Computed values

formula  symmetry  theory  volume per atom [Å³/atom]
cubic Ga12Mg  Im-3, No. 204  r2SCAN meta-GGA  18.1
tetragonal RbIF  I4/mmm, No. 139  r²SCAN+SOC  30.5
cubic ZrHf3N  Pm-3m, No. 221  DFT (PBEsol)  17.8
monoclinic SnZrS4  P21/m, No. 11  HSE06+D3  23.5
ZrIr2In  I4/mmm  DFT (PBEsol)  16.8
trigonal Hf3S2SeTe3  P31m, No. 157  rVV10  27.6
monoclinic InIrO4  P21/c, No. 14  DFT (PBEsol)  11.8
Y4Zn3Sn  R-3m  r²SCAN+rVV10  23.3
monoclinic Ga4Ag2La3  C2/m, No. 12  PET-OMat-S (machine-learned potential)  24.0
monoclinic CuBaBSe3  C2/m, No. 12  DFT (PBEsol)  23.4
monoclinic Cd2Ag3CuI8  C2, No. 5  r2SCAN meta-GGA  37.1
PtPd3Te8  C2/m  r²SCAN+D3(BJ)  24.4
orthorhombic AgMgBa  Fmmm, No. 69  DFT (PBEsol)  30.1
monoclinic Ge4Sn4SeS3Te4  Pm, No. 6  PET-OMAD-S (machine-learned potential)  25.3
monoclinic AuAgLa4Si4  Cm, No. 8  DFT (PBEsol)  23.3
monoclinic Zn2Cd2S3Se  Cm, No. 8  vdW-DF-cx  23.4
triclinic Al2Tl2Li4Se5S3  P1, No. 1  DFT (PBEsol)  23.6
monoclinic BiSb5SeTe8  Cm, No. 8  HSE06+D3  32.2
tetragonal Mn2ErSi2  I4/mmm, No. 139  PET-OMat-S (machine-learned potential)  15.4
tetragonal Sn2Pd4La  I4/mcm, No. 140  PET-OMat-S (machine-learned potential)  20.4
rhombohedral AlIn4N3P2  R3m, No. 160  DFT (PBEsol)  17.9
trigonal Rh9Ta2Pu  P-3m1, No. 164  r2SCAN meta-GGA  15.0
monoclinic GaSi3C3N  Pm, No. 6  r2SCAN meta-GGA  10.5
rhombohedral Cd4MgS5  R3m, No. 160  DFT (PBEsol)  24.4